Calculated properties

Task: estimate the r²SCAN+rVV10 result for P-4m2 InGaSb2(100) [zincblende (110)] on Cmcm YBO3(100).
Answer: ideal work of separation 0.842 J m⁻², shortest distance across the interface 2.24 angstrom and dipole potential step across the interface 1.46 eV

Q: What does r²SCAN+rVV10 give for Pnma Sb2S3(100) on P42/mnm ZnF2(100)?
A: The ideal work of separation is 0.297 J m⁻², the shortest distance across the interface is 2.46 angstrom and the dipole potential step across the interface is -1.41 eV.

Task: estimate the r²SCAN+rVV10 result for cubic AlAs(111)A on a cubic GaAs(111)B substrate, fit 3.
Answer: ideal work of separation 2.59 J m⁻², shortest distance across the interface 2.45 angstrom and dipole potential step across the interface -0.466 eV

Q: What does r²SCAN+rVV10 give for the SrO-terminated SrTiO3(001) (cubic perovskite type)/In(101) interface (remark: this method failed a lab check: a work of adhesion's change between two substrates)?
A: The ideal work of separation is 0.650 J m⁻², the work of adhesion (capped at twice the metal surface energy) is 0.652 J m⁻² and the equilibrium wetting angle θeq is 74.8 deg.

Task: estimate the r²SCAN+rVV10 result for hexagonal TiSe(10-10) on an inverse perovskite K3AuO(110) substrate (remark: this method failed a lab check: work of separation).
Answer: ideal work of separation 0.335 J m⁻²

Q: What does r²SCAN+rVV10 give for rhombohedral RbNdS2(10-14) on a tetragonal SnO2(101) substrate?
A: The ideal work of separation is 0.933 J m⁻², the shortest distance across the interface is 2.42 angstrom and the dipole potential step across the interface is -1.64 eV.

Task: estimate the r²SCAN+rVV10 result for tetragonal Ti5Te4(110) on a tetragonal ZrS(001) substrate.
Answer: ideal work of separation 0.738 J m⁻², shortest distance across the interface 2.54 angstrom and Φ(Ti5Te4) − Φ(ZrS) 0.361 eV

Q: What does r²SCAN+rVV10 give for tetragonal PbTiO3(100) on a rhombohedral SrCN2(01-12) substrate?
A: The ideal work of separation is 1.43 J m⁻², the shortest distance across the interface is 2.10 angstrom and the dipole potential step across the interface is 0.975 eV.